First-principles data

Compound, Symmetry, Theory, Calculated energy gap [eV]
Co₆Zn₃SnPb₂, "Immm, #71", vdW-DF, 0.00